According to r²SCAN+rVV10//rev-vdW-DF2, surface decomposition of SiBr₄* to SiBr₃* + Br* on the Si termination of TiSi₂(111) in the C54 phase (remark: not checked against measurements) has a reaction energy for separately adsorbed reactants and products of -0.95 eV.
According to RPBE//rev-vdW-DF2, cyclo[C(CHCH2)CHCHCHCHCH] adsorbed on Mo(110) (remark: the same calculation in rev-vdW-DF2 missed its lab check on binding energies) has an adsorption free energy in the harmonic approximation at 200 °C and 10 Pa of -0.45 eV, an adsorption free energy in the harmonic approximation at 300 °C and 10 Pa of -0.13 eV and an adsorption free energy in the harmonic approximation at 400 °C and 10 Pa of 0.19 eV.
At the DFT (r2SCAN) level, a single oxygen vacancy flanked by 2 N that substitute for 2 O, near the interface of amorphous Al₂O₃ on amorphous InGaZnO₄ (at a depth of 5.1 Å in amorphous Al₂O₃ from interface 1) (remark: one site in one model; shallow levels aren't counted; the defect moves or rebonds away from this site; includes a wider rearrangement of the stack) shows a q(E_F = E_VBM), a-InGaZnO₄ of 3 e and an equilibrium charge state at E_F = E_C in a-InGaZnO₄ of 0.00 e.
At the LAK level, A15 V₃Ir (r2SCAN lattice parameters and atomic positions) shows an average Fermi velocity of 4.66 ×10⁵ m/s.
At the r²SCAN on HSE06 geometries level, C on O's site next to a vacancy of O in monoclinic ZrO2 in P21/c (charge -1, spin 1/2, on the O site with 4 Zr at a mean 2.21 Å and the O site with 3 Zr at a mean 2.09 Å, about C1 symmetry, nucleus: Zr with 5 O at 2.11 to 2.20 Å and 1 C at 2.12 Å, 4.15 Å from the atom with the most spin) shows a local spin population from Voronoi analysis of 0.155 electrons.
At the r²SCAN+rVV10 level, polar o-ZrO₂ co-doped with cation-site Gd (12.5%) and anion-site F (6.25%) (no applied stress, one SQS realization with cell contents Zr₂₈Gd₄O₆₀F₄) shows a mass density of 6.268 g/cm^3 and an effective polar optical phonon frequency of 294 cm-1.
At the transition-state theory on r²SCAN+rVV10 level, the reaction SiH3CH3(g) → SiH3* + CH3* (dissociative adsorption) at neighbouring atoms of two dimers in one row (bare Si and bare Si) on otherwise H-covered Si(001)-2×1 (2.36 nm² cell) (remark: this method missed its lab check on barriers) shows a log10 of the surface reaction rate constant in s⁻¹, starting from the adsorbed state, at 800 °C of 7.1.
At the HSE06 (partly with r²SCAN force constants) + T-matrix and Boltzmann transport level, a cobalt-for-carbon substitution (Co_C) in 4H-carborundum in P6₃mc, hexagonal (4H, [Co_C(k)] = 1×10²⁰ cm⁻³, q = -1, Co atom relaxed off-site, akin to an interstitial–vacancy complex, electron–phonon scattering not included) (remark: the same calculation in r2SCAN missed its lab check on dopants that give free carriers; the defect's scattering is probably a little low; from a small supercell, whose images affect the defect strongly) shows a 300 K lattice thermal conductivity k_⊥c of 156 W m-1 K-1 and a lattice thermal conductivity along the c axis at room temperature of 149 W m-1 K-1.
According to B2GP-PLYP-D3(BJ)//ωB97X-D3(BJ), the gas-phase ion-pair formation e⁻ + Ag(dmae) → Ag⁻ + dmae⁺ (rearranged) + e⁻ (dmae: 2-dimethylaminoethoxo) (remark: not checked against measurements) has a thermochemical threshold E_th(0 K) of 5.86 eV.
At the rev-vdW-DF2 on r²SCAN+rVV10 geometries level, a single HCl molecule on freestanding graphene with a pore formed by removing one six-carbon ring and capping each of the 6 edge atoms with one H (remark: r2SCAN+rVV10 missed its lab check on the few such cases measured; partly strain, at r2SCAN+rVV10's lattice constant) shows an E_TS − E_sheet − E_gas for permeation of 2.24 eV and a diffusion barrier through the sheet, starting from the physisorption site of 2.47 eV.
According to RPBE-D3//r²SCAN+rVV10, ClF₃ on partially silylated alpha-cristobalite SiO₂(101) with 2.4 OSiMe3 and 2.4 OH per nm² (coverage 0.61 per nm², reacted: split into CH3Cl (with CH3 from the surface, unbound), CH3F (with CH3 from the surface, unbound) and 2 × F (on Si), 3 Cl-F bonds opened) (remark: not checked against measurements; one of several forms of this termination; other products may be lower) has a reactive chemisorption energy, gas-phase reference (negative = exothermic) of -8.69 eV.
At the scalar-relativistic PBE0 level, the isolated neutral Rb–Hf diatomic system (lowest-energy electronic solution found, vs. two non-interacting atoms) (remark: not checked against measurements) shows an energy relative to the separated atoms at R = 0.35 Å of 9060.4 eV, an energy relative to the separated atoms at R = 0.4 Å of 6191.8 eV, an energy relative to the separated atoms at R = 0.45 Å of 4367.7 eV, an energy relative to the separated atoms at R = 0.5 Å of 3133.2 eV, an energy relative to the separated atoms at R = 0.6 Å of 1639.5 eV and an energy relative to the separated atoms at R = 0.7 Å of 921.6 eV.
According to ωB97M-V//ωB97X-D3(BJ), the gas-phase dissociation Mo(CF3)F5 → Mo(CF3)F4 + F (remark: not checked against measurements) has a bond dissociation energy (BDE) at 0 K of 3.33 eV.
At the ωB97M-V//PBE0-D3(BJ) level, the gas-phase reaction AlH2(NEt2) → AlH + HNEt2 (remark: not checked against measurements) shows an enthalpy change of the reaction at 298 K of 201.7 kJ/mol, a Gibbs free energy change of the reaction at 298 K and 1 bar of 158 kJ/mol, a Gibbs free energy change of the reaction at 500 K and 1 bar of 128 kJ/mol and a Gibbs free energy change of the reaction at 700 K and 1 bar of 100 kJ/mol.
At the r²SCAN+rVV10 level, MoF₆ adsorption on fluorinated monoclinic HfO₂(001), bridging F coverage 7.6 nm⁻² (coverage 0.95 per nm², reacted: split into MoF5 (on Hf and O) and F (on Hf), 1 Mo-F bond opened) (remark: not checked against measurements; one of several forms of this termination; the surface is metastable, as it has a lower form; other products may be lower) shows a reactive chemisorption energy, gas-phase reference (negative = exothermic) of -1.95 eV.
At the RPBE on r²SCAN+rVV10 geometries level, a shorted capacitor of wurtzite GaN (0001) between N-ended NbN(111) electrodes (8 cation planes thick, rock-salt NbN strained to fit the film, abrupt single-domain model) (remark: the same calculation in r2SCAN+rVV10 missed its lab check; includes any change in the interface's bonding) shows a change in electron Schottky barrier height on polarization reversal (P away from minus toward the electrode) of 0.36 eV.